## Th3SnO8(211) [P2/c]
DFT (r2SCAN) results
E_surf: 1.1 J m⁻²

## GeSiSe4 [I-4]
hybrid DFT (HSE06) results
enthalpy of formation: -0.4 eV atom⁻¹

## Li4Al4Ti2Nb4WO25 [P1]
DFT (r2SCAN) results
static dielectric constant ε0: 32

## La4YCu [Cmcm]
DFT (r2SCAN) results
calculated band gap: 0.0 eV

## AgAl2Si2As5 [P21]
DFT (r2SCAN) results
modulus of rigidity (G): 40 GPa
Young's modulus (Y): 103 GPa

## tetradymite-type Bi2Te2Se, temperature: 600, bands: hse06, carriers: holes, doping: 19
perturbation theory (r²SCAN) results
electronic contribution to the dielectric constant as entered in AMSET: 19.8

## MgCu2 [Fd-3m]
DFT (r2SCAN) results
ωp,mid/ωp,max (principal values): 1
fraction of incident solar radiation absorbed by a flat surface: 18 %
T_vis (daylight, 10 nm thick film): 38 %
LSPR quality factor −ε′/ε″ (λ = 800 nm): 5.16
optical reflectivity at a wavelength of 800 nm: 93 %
polarization-dependent reflectance difference (800 nm): 0 points

## Cs2Hf7O15 [C2/m], temperature: 300
DFT (r2SCAN) results
r2SCAN-BTE orientationally averaged lattice thermal conductivity at 300 K in the isotopically pure limit: 3.27 W/m-K
Γ_4ph/Γ_total of heat-carrying phonons at 300 K (r2SCAN, BTE): 4.9 %
thermal-conductivity-weighted median phonon mean free path at 300 K from r2SCAN BTE calculations: 15.6 nm

## CdZnTeSe [R3m]
r²SCAN+rVV10 results
magnetization M: 0.0 Bohr magnetons per atom

## CdZnSb4 [P41]
hybrid DFT (HSE06) results
calculated min. direct gap: 1.17 eV

## NaDy2NbO6 [P21/c]
hybrid DFT (HSE06) results
remark: 4f levels left out
calculated band gap: 5.3 eV

## InSn4Sb7 [P-3m1]
r²SCAN+rVV10, from the optical spectrum results
Drude plasma energy ħω_p: 6.95 eV

## InPSe2S2 [C2]
r²SCAN+rVV10 results
B0: 25 GPa

## Sr2LaO3 [P-3m1]
r²SCAN+rVV10 results
plasma energy (minimum over polarisation directions): 1.06 eV
ωp,mid/ωp,max (principal values): 1
fraction of incident solar radiation absorbed by a flat surface: 57 %
T_vis (daylight, 10 nm thick film): 89 %
LSPR quality factor −ε′/ε″ (λ = 633 nm): 0.84
optical reflectivity at a wavelength of 633 nm: 45 %

## EuTa2WSe6 [P-6], temperature: 300
Boltzmann equation in PET-OMat, on a structure that the potential relaxed and DFT didn't results
MLIP-BTE ⟨κ_lat⟩ at 300 K: 5.41 W/m-K
largest principal value of the lattice thermal conductivity tensor at 300 K (machine learning interatomic potential, phonon BTE): 6.90 W/m-K
phonon thermal conductivity κph in the direction where it is lowest, from the Boltzmann equation with an ML potential at 300 K: 2.44 W/m-K
κL anisotropy (max/min) at 300 K from the phonon BTE with an ML potential: 2.82
average isotopically pure lattice thermal conductivity at 300 K (BTE, machine-learning potential): 5.52 W/m-K
average phonon broadening relative to mode frequency at 300 K from the BTE with a machine-learning force field: 0.52 %

## Y6Al2N(311) [Fm-3m]
DFT (r2SCAN) results
E_surf: 1.2 J m⁻²

## SrGa2O4 (strontium gallate) [Pmmn]
DFT (r2SCAN) results
clamped-ion dielectric constant ε∞ for polaron modeling: 3.48
total (electronic + ionic) dielectric constant used for polaron modeling: 11.7
saturation velocity (textbook estimate): 1.43 10⁵ m/s

## Li3SnGe2(151) [Cmmm]
r²SCAN+rVV10 results
E_surf: 0.7 J m⁻²

## ordered Mg0.5Zn0.5Te [R3m]
r²SCAN+rVV10 results
magnetization M: 0.0 Bohr magnetons per atom

## Li2Ba3Zr(PO4)4 [P-3]
DFT (r2SCAN) results
modulus of rigidity (G): 32 GPa
Young's modulus (Y): 80 GPa

## WTc3(0001) [P63/mmc]
DFT (r2SCAN) results
E_surf: 2.4 J m⁻²

## KCuMgSiS4 [Pc]
DFT (r2SCAN) results
optical dielectric constant: 4.70
lowest optical phonon frequency at Γ: 48 1/cm
highest zone-centre phonon wavenumber with the longitudinal-optical (LO) correction: 557 1/cm

## Mn2TiO6 [Cm]
r²SCAN+U results
remark: the magnetic order is undecided
site magnetic moment (max.): 2.64 μB
net magnetization: 0.51 T
magnetic energy difference ΔE = E_other − EFM (lowest-energy other order): -8 meV per magnetic atom

## Sr3PbS4 [I4/mmm]
DD-RSH-CAM with spin-orbit coupling results
calculated energy by which the lowest direct gap exceeds the band gap with the DD-RSH-CAM functional: 0.00 eV